{"compound": "Rb2ZnSiS4", "space_group": "C2", "method": "r2SCAN+rVV10", "ρ [g/cm3]": 3.02, "decomposition energy (negative if stable) [meV atom⁻¹]": 18, "cohesive energy Ec [eV per atom]": 3.77}
{"compound": "SnP₂Se₆", "space_group": "#146", "method": "optB86b-vdW", "E_form [eV per atom]": -0.14}
{"compound": "K₂CaSiO₄", "space_group": "#82", "method": "r²SCAN", "E_form [eV per atom]": -2.68}
{"compound": "MnRe₂O₆", "space_group": "#12", "method": "r2SCAN+U", "ρ [g/cm3]": 8.55, "decomposition energy (negative if stable) [meV atom⁻¹]": 27, "DOS at EF [per eV per atom]": 0.26}
{"compound": "Y₄RhCd", "space_group": "#216", "method": "r²SCAN", "magnetic moment per atom [μ_B/atom]": 0.00}
{"compound": "NaGdCu2F8", "space_group": "I422", "method": "r²SCAN", "remark": "the magnetic order is undecided", "largest local moment [Bohr magnetons]": 6.87, "magnetization [T]": 0.39, "lowest energy among non-FM spin configurations, referenced to FM [meV per magnetic atom]": -2}
{"compound": "ThSCl₂", "space_group": "#62", "system": "non-spin-polarized", "method": "r2SCAN+D4", "cell volume per atom [A^3/atom]": 24.1}
{"compound": "OsInGa2", "space_group": "Pc", "method": "r²SCAN", "ρ [g/cm3]": 9.54, "cohesive energy Ec [eV per atom]": 4.24}
{"compound": "Zn2MnCr3O8", "space_group": "P2/c", "method": "r2SCANh", "magnetic moment per atom [μ_B/atom]": 0.00}
{"compound": "CsFeTe₂", "space_group": "#12", "method": "r2SCAN+rVV10", "largest local moment [Bohr magnetons]": 3.33, "magnetization [T]": 0.00, "lowest energy among non-FM spin configurations, referenced to FM [meV per magnetic atom]": -388.3}
{"compound": "CaFe₃O₅", "space_group": "#63", "method": "r2SCAN+U+rVV10", "magnetic moment per atom [μ_B/atom]": 0.00}
{"compound": "Li₂Mo₂O₇", "space_group": "#5", "method": "r²SCAN", "compression modulus [GPa]": 11}